DFT results

According to r2SCAN+rVV10, a single S adatom on monolayer 1T-SnS2 (remark: not checked against measurements) has an adsorption energy from the free atom (negative if bound) of -1.980 eV.
At the r2SCAN with semicore states level, a Ga atom (bonded to 4 O at 1.82 to 1.86 Å) (the lower in coupling of 2 such) in amorphous In-Ga-Zn oxide (In:Ga:Zn = 2:1:2) (defect-free, quenched sample 5) (remark: such values missed their lab check; a learned potential made the glass) shows a quadrupole coupling C_Q of ⁷¹Ga of -6.3 MHz.
At the HSE06 on r2SCAN geometries level, an O atom (bonded to 2 In and 2 Zn; 2.83 Å from the defect) at interstitial H (charge -1; as H on metal; nearest metals Zn at 1.6 Å, Zn at 1.7 Å, Zn at 2.4 Å, Zn at 2.5 Å and In at 3.1 Å) in amorphous In-Zn oxide (In:Zn = 1:5) (remark: such values missed their lab check; a learned potential made the glass; usually not the lowest form at this charge) shows a quadrupole coupling C_Q of ¹⁷O of 3.20 MHz.
According to DFT (PBEsol), the band of the O-H stretch of OH bonded to Si (8 modes per cell) at the reacting site before the step O-H* + HfCl4 → O-HfCl3* + HCl on OH-terminated Si(111) (one OH per surface Si atom) (A_cell = 1.2 nm²) (remark: not checked against measurements; an idealized termination; rough, from few k-points) has an infrared intensity (per cell, summed over both in-plane directions) of 500 km/mol.
According to HISS, a Si dangling bond (backed by two Si and one Ge, a centre of the Pb family) with added H near the interface of SiO2 on Si0.5Ge0.5(001) with the in-plane lattice parameter of the Si0.5Ge0.5 fixed to that of Si (0.9 angstroms inside the Si0.5Ge0.5 from interface 1) (remark: one site in one model; a lower structure may be missing; the same calculation in HSE06 missed its lab check) has a passivation reaction energy (negative if exothermic) exchanging atoms with H2 molecules (Fermi level at mid-gap of Si0.5Ge0.5) of -1.23 eV.
At the HSE06 on r2SCAN geometries level, an H atom (neighbours Ga at 1.58 Å (which has 3 O), Ga at 1.93 Å (4 O); nearest O at 2.52 and 2.67 Å) at an O vacancy holding one H (charge -1; as H on metal; the missing O was bonded to 1 In and 2 Ga; nearest metals Ga at 1.8 Å, Ga at 2.0 Å, In at 2.5 Å, Zn at 3.3 Å and Ga at 3.4 Å) in amorphous In-Ga-Zn-O (In:Ga:Zn = 1:4:1) (remark: such values missed their lab check, which had only other elements; a learned potential made the glass; it may ionize in a larger cell; metals trap two of the electrons, and in HSE06 such forms are almost never as stable as charge +1) shows a quadrupole coupling C_Q of ²H of 0.093 MHz and a field-gradient asymmetry η of 0.09.
According to LAK with a full core hole on r2SCAN geometries, an O atom (of a hydroxyl; neighbours In at 2.15 Å (which has 6 O), In at 2.24 Å (6 O), In at 2.39 Å (5 O); H at 0.981 Å; 0.98 Å from the defect) at interstitial H (charge +1; as a hydroxyl; nearest metals Ga at 2.6 Å, In at 2.6 Å, Ga at 2.7 Å, In at 2.8 Å and In at 3.0 Å) in amorphous In-Ga-Zn oxide (In:Ga:Zn = 2:3:1) (remark: such values missed their lab check; a learned potential made the glass) has a shift of the onset of the O K-edge absorption (relative to the same atom without the defect) of 2.38 eV and a shift of the centroid of the O K-edge absorption (relative to the same atom without the defect) of 1.05 eV.
At the DFT (r2SCAN) level, the carbon-vacancy pair (C_As–V_As) in AlAs (charge +2, Cs symmetry, local vibrational mode: the 6th highest of 8, in a phonon gap) (remark: its lab check passed, but had no case like this; the structure may be metastable in r2SCAN) shows a harmonic wavenumber of 268 cm-1 and a harmonic wavenumber (¹³C in place of ¹²C at the defect's C) of 267 cm-1.
At the HSE06-D3(BJ)//r2SCAN+rVV10 level, the etch step *Al + *OH + HBr(g) → *Al-Br + H2O(g) (HBr turning OH into H2O) on hydroxylated α-Al2O3(0001), with 5.1 terminal OH and 5.1 bridging OH per nm² (1.37 nm² cell) (remark: other bonds change too; the saddle covers only a later part of the step) shows a computed gap of the thin slab with its surface states (at the transition state) of 5.81 eV.
According to DFT (r2SCAN), ZrN (Fm-3m) (isotropic in-plane tensile strain, (111) orientation, out-of-plane lattice spacing optimized) (remark: not checked against measurements; approximate; only a few wavevectors were tested) has a true stress at the first instability (by a soft phonon) of 38.8 GPa and an engineering biaxial strain at the first instability of 11.2 %.
According to DFT (r2SCAN), a vacancy of C next to interstitial H in 4H-SiC (P63mc) (on the quasi-cubic site of C, net spin 1 μB at charge 0 and 0 μB at charge -1) (remark: this method missed its lab check) has a transition level above valence band (0/-1) of 2.23 eV and a transition level below conduction band (0/-1) of 0.38 eV.
At the LDA on r2SCAN+rVV10 geometries level, a free-standing (010) film of 6 cation layers cut from polar orthorhombic (Pca21) ZrO2 (polar axis c, at -3% biaxial strain, bare) (remark: not checked against measurements; it may have no barrier to the lower form; only metastable) shows a surface energy (mean of both faces, relative to the equally strained crystal) of 2.16 J/m2, an energy relative to the bulk monoclinic (P21/c) phase without strain of 632.6 meV per cation and a magnitude of the difference between its faces' vacuum levels of 0.03 eV.